According to optB88-vdW//r2SCAN+rVV10, HfCl4 adsorbed on a full inhibitor layer of 1,2,4-triazole (bound by triazole + OH* → C2H2N3* + H2O; 4.2 per nm²), less one molecule per cell, on amorphous HfO2 with 6.7 OH per nm² (1.19 nm² cell) (remark: not checked against measurements; one patch of a glass that a learned potential made; the adsorbed precursor has a lower state, perhaps behind a barrier) has a molecular adsorption energy (negative if bound) of -1.43 eV.